Calculated properties

According to r2SCAN+rVV10, the reaction C2H3O2* + N2H4 → AcOH + NHNH2* at a full inhibitor layer of acetic acid (bound by AcOH + OH* → C2H3O2* + H2O; 0.7 per nm²) on methylated amorphous SiO$_2$ with 2.8 Si-CH$_3$/nm² and 1.4 OH/nm² (model of SiOCH) (1.45 nm² cell) (remark: one patch of a glass that a learned potential made; the slab may have a lower form) has a length of the new N-Si bond in the product of 1.68 Å.